Calculated properties

[transition-state theory on rev-vdW-DF2//r2SCAN+rVV10] amorphous SiO2 surface bearing 4.1 OH groups per nm², RuO4 adsorbed, 1.45 nm² supercell, gas pressure 10 Pa (remark: not checked against measurements; one patch of a glass that a learned potential made; the slab has a lower form): common logarithm of the fraction of sites occupied by the intact molecule at equilibrium at 250 °C, disregarding reactions = -7.3